First-principles data

| Formula | Space group | System | Method | Remark | Result |
|---|---|---|---|---|---|
| Co7Ge2Si2 | P3m1 | +2% biaxial strain in the (10-10) plane | PET-OMat-S (machine-learned potential) | - | strain energy 6.639 meV per atom; average in-plane stress (tensile positive) 4.390 GPa |
| SnZn3Te4 | P4/mmm | - | rev-vdW-DF2 | - | average volume per atom 27 Å^3/atom |
| SrRuO3 | I4/mcm | +3% uniaxial strain along [001], other dimensions held | PBE | - | average nearest-neighbor distance 2.137 Å; minimum first-shell coordination distance d_min of O 2.004 Å; maximum first-shell bond length around oxygen 2.068 Å |
| ordered BiTe0.5Se0.5 | P3m1 | - | GLLB-SC | doubtful: the gap is so narrow that the bands may be inverted | electron effective mass 0.25 m₀ |
| Ag3NaCl2Br2 | R-3m | at 1 GPa | HSE06 | - | theoretical electronic band gap 2.6 eV |
| In3ScAl2N6 | P31m | -2.4% axial strain along [11-20] at fixed cross-section | PBE | doubtful | orientationally averaged electronic relative permittivity ε_r,∞ 6.392; mean long-wavelength refractive index 2.528 |
| InAl3As3Sb | Ima2 | on the lattice of GaAl3As3Sb | PBE | - | electron effective mass 0.15 m₀ |
| defect chalcopyrite CdAl2Te4 | - | -3% isotropic strain within the (001) plane | LDA | - | out-of-plane strain ε_⊥ for the (001) orientation 3.197 % |